DFT results

Crystal, Space group, Case, Theory, Remark, Result
Fe4Co5Pt, Cmmm, +1% uniaxial strain along [001], GGA-PBEsol, -, first-shell Fe bond distance (max.) 2.853 Å; ⟨ε⊥⟩ -0.311 %
westerveldite (iron monoarsenide), -, (010)-plane biaxial strain: -1.2%, GGA-PBE, -, first-shell Fe bond distance (max.) 2.472 Å; out-of-plane strain ε⊥ for the (010) orientation 1.158 %
iron digermanide, "Fmmm, No. 69", (110)-plane biaxial strain: +2%, GGA-PBEsol, -, first-shell Fe bond distance (max.) 2.557 Å; out-of-plane strain ε⊥ for the (110) orientation -1.100 %
Fe3PtNi2, "C2/m, No. 12", (001)-plane biaxial strain: +1%, GGA-PBE, -, first-shell Fe bond distance (max.) 2.657 Å; out-of-plane strain ε⊥ for the (001) orientation -1.022 %
Zr2FeSe2S2, "Cm, No. 8", (001)-plane biaxial strain: +0.5%, GGA-PBE, -, first-shell Fe bond distance (max.) 2.478 Å; out-of-plane strain ε⊥ for the (001) orientation -0.371 %
LuFe2O4, "C2/m, No. 12", (001)-plane biaxial strain: +1%, GGA-PBE, -, first-shell Fe bond distance (max.) 2.168 Å; out-of-plane strain ε⊥ for the (001) orientation -1.248 %
Fe5Co2, "Fmmm, No. 69", (001)-plane biaxial strain: -2.4%, GGA-PBE, -, first-shell Fe bond distance (max.) 2.481 Å; out-of-plane strain ε⊥ for the (001) orientation 1.601 %
RuFe, "Cmmm, No. 65", -, GGA-PBE, -, first-shell Fe bond distance (max.) 3.043 Å
NaLiFe2F6, "Amm2, No. 38", uniaxial [001] strain of -2%, GGA-PBEsol, -, first-shell Fe bond distance (max.) 2.071 Å; ⟨ε⊥⟩ 0.691 %
MnFe2Co4Ni5, "Pmmm, No. 47", uniaxial [001] strain of +2.4%, GGA-PBEsol, -, first-shell Fe bond distance (max.) 2.482 Å; ⟨ε⊥⟩ -0.801 %
MnFePtNi, Pmmm, +1.5% uniaxial strain along [100], GGA-PBE, -, first-shell Fe bond distance (max.) 2.659 Å; ⟨ε⊥⟩ -0.664 %
Fe6Co2PtNi3, "Pm, No. 6", (001)-plane biaxial strain: +1.2%, GGA-PBE, -, first-shell Fe bond distance (max.) 2.693 Å; out-of-plane strain ε⊥ for the (001) orientation -1.658 %
Mn2Fe3Co3, "Pmm2, No. 25", uniaxial [100] strain of +3.6%, GGA-PBEsol, doubtful, first-shell Fe bond distance (max.) 2.520 Å; ⟨ε⊥⟩ -0.731 %
Fe2Ni, "C2/m, No. 12", (001)-plane biaxial strain: +0.5%, GGA-PBEsol, -, first-shell Fe bond distance (max.) 2.557 Å; out-of-plane strain ε⊥ for the (001) orientation -0.564 %
Ti4Fe2O, "C2/m, No. 12", (001)-plane biaxial strain: +1%, GGA-PBE, doubtful, first-shell Fe bond distance (max.) 1.927 Å; out-of-plane strain ε⊥ for the (001) orientation -0.895 %
MnFeCo2, "P2/m, No. 10", (010)-plane biaxial strain: -1.2%, GGA-PBEsol, -, first-shell Fe bond distance (max.) 2.411 Å; out-of-plane strain ε⊥ for the (010) orientation 0.863 %
FeCoPt, "C2/m, No. 12", (100)-plane biaxial strain: +3%, GGA-PBEsol, -, first-shell Fe bond distance (max.) 2.721 Å; out-of-plane strain ε⊥ for the (100) orientation -2.260 %
AgPd2FeO4, C2/m, -3% biaxial strain in the (001) plane, GGA-PBEsol, -, first-shell Fe bond distance (max.) 1.873 Å; out-of-plane strain ε⊥ for the (001) orientation 3.608 %
Fe2CoPt3Ni2, Pmm2, -, GGA-PBE, -, first-shell Fe bond distance (max.) 2.727 Å
FeSe, Cmme, -1.5% uniaxial strain along [010], rev-vdW-DF2, -, first-shell Fe bond distance (max.) 2.551 Å; ⟨ε⊥⟩ 0.341 %
FeCoNi, "Imm2, No. 44", uniaxial [010] strain of -1%, GGA-PBEsol, -, first-shell Fe bond distance (max.) 2.497 Å; ⟨ε⊥⟩ 0.405 %
Fe3Co2Ni, "Cmmm, No. 65", -, GGA-PBE, -, first-shell Fe bond distance (max.) 3.018 Å
sodium ferrate(VI), "Cmcm, No. 63", (001)-plane biaxial strain: -1.6%, GGA-PBE, -, first-shell Fe bond distance (max.) 1.665 Å; out-of-plane strain ε⊥ for the (001) orientation 1.159 %
MnFe2Pd2Ni7, "Pmm2, No. 25", uniaxial [010] strain of -1.6%, GGA-PBE, -, first-shell Fe bond distance (max.) 2.626 Å; ⟨ε⊥⟩ 0.611 %